Computed values

Compound & System & Theory & Remark & log₁₀ of the forward rate constant k$_{f}$ (s⁻¹) at 200 °C & log₁₀ of the forward rate constant k$_{f}$ (s⁻¹) at 300 °C & log₁₀ of the forward rate constant k$_{f}$ (s⁻¹) at 400 °C \\
\hline
reaction Ru(MeCp)2* → Ru(MeCp)* + (MeCp)* on Ru(0001) precovered with 7.5 CO per nm² & simulation cell of 1.59 nm² in the surface plane & harmonic transition-state theory on RPBE//rev-vdW-DF2 & may be too fast, as any rise to the separated fragments isn't counted; the reactant is unbound in this method, so this means little & -1.7 & 0.8 & 2.6 \\
the reaction CH3CH(CH3)OH* → CH3C(CH3)OH* + H* on Mo(110) precovered with 10.7 O per nm² & 1.12 nm² cell & harmonic transition-state theory on rev-vdW-DF2 & this method missed its lab check on clean surfaces' barriers; the layer has a lower arrangement that the search missed; may be too fast, as any rise to the separated fragments isn't counted & -0.8 & 1.5 & 3.1 \\
acetylacetonate loss Ir(acac)(CO)$_{2}$* → Ir(CO)$_{2}$* + acac* over Ir(211) carrying a preadsorbed H layer of 5.5 per nm² & 1.82 nm² cell, acac: acetylacetonate & harmonic transition-state theory on optB88-vdW//rev-vdW-DF2 & the same calculation in rev-vdW-DF2 missed its lab check on clean surfaces' barriers; an adsorbed state may be short-lived; may be too fast, as any rise to the separated fragments isn't counted & 11.1 & 11.6 & 11.9 \\
reaction Rh(EtCp)(chd)* → Rh(cyclo[CH2CHCHCHCHCH])(EtCp)* + H* on Rh(111) precovered with 1.3 (EtCp) per nm² & 1.57 nm² cell, chd: 1,3-cyclohexadiene & harmonic transition-state theory on RPBE//rev-vdW-DF2 & may be too fast, as any rise to the separated fragments isn't counted; the reactant is unbound in this method, so this means little & 6.8 & 7.8 & 8.5 \\